Calculated properties

fluorinated α-Al2O3(0001) (terminal F 5.1 nm⁻², bridging F 5.1 nm⁻²), recoil ejection of Al from the surface, outward normal kick, Al site with 5 Al-O and 1 Al-F bonds to the surface, 3.24 Å down from the uppermost atom, 1.37 nm² surface cell at 0 K
functional: r2SCAN molecular dynamics
remark: not checked against measurements; it probably comes clear as an ion, and the cost of making it neutral is counted; it probably has to squeeze past another atom; from the kinematics of one elastic head-on hit from behind, so not a sputtering threshold
min. He ion impact energy for threshold recoil: 54.6 eV
min. Ne ion impact energy for threshold recoil: 25.1 eV
min. Ar ion impact energy for threshold recoil: 25.5 eV
min. Kr ion impact energy for threshold recoil: 33.3 eV
min. Xe ion impact energy for threshold recoil: 43.4 eV
electron energy at which the maximum energy transfer T_max equals the threshold recoil energy: 244 keV

rearranged form of bare β-Ga2O3(010), then modified (O replaced by 2 Cl: 2.9 per nm²), recoil ejection of Cl from the surface, momentum imparted along the outward normal to the topmost atom, Cl, held to the surface by 1 Cl-Ga bond, 1.37 nm² surface cell at 0 K
functional: r2SCAN molecular dynamics
remark: not checked against measurements; from the kinematics of one elastic head-on hit from behind, so not a sputtering threshold
min. He ion impact energy for threshold recoil: 13.5 eV
min. Ne ion impact energy for threshold recoil: 5.31 eV
min. Ar ion impact energy for threshold recoil: 4.93 eV
min. Kr ion impact energy for threshold recoil: 5.88 eV
min. Xe ion impact energy for threshold recoil: 7.33 eV
electron energy at which the maximum energy transfer T_max equals the threshold recoil energy: 74.0 keV